Calculated properties

[DFT-PBEsol] Na2Ag2Sb4Se7S [Cm]: formation energy = -0.39 eV/atom
[HSE06@PBE] ordered Cs0.5Rb0.5Cl (110) surface [P4/mmm], 13.5 Å thick layer: computed band gap = 5.84 eV
[rev-vdW-DF2] Ag3In (10-10) surface [P-3m1], 5.2 Å thick layer: work function = 4.55 eV
[rev-vdW-DF2] α-SnS [Pnma], sheet, 2 layers: cleavage energy = 0.52 J/m2
[HSE06@PBE] hexagonal InGaO3 (10-10) surface [P63/mmc], 5.7 Å thick layer: computed smallest direct gap = 3.064 eV; vs experiment: bulk InGaO3 (β-Ga2O3 type, C2/m): band gap = 3.3 eV (approximate)
[revPBE] CoCuO4 [Cmmm]: density of states within about 0.2 eV of the Fermi level = 0.709 states/eV per atom, spin polarisation near the Fermi level = -22.49 %, largest spin moment on one atom = 0.969 μB
[DFT-PBEsol] ordered Sn0.75Ge0.25O2 [Pmmm]: lattice constant a = 3.140 Å, lattice constant b = 6.607 Å, lattice constant c = 6.671 Å
[PET-OMAD-S+D3(BJ) (machine-learned potential)] W2MoSi6 [C222]: bulk modulus = 228 GPa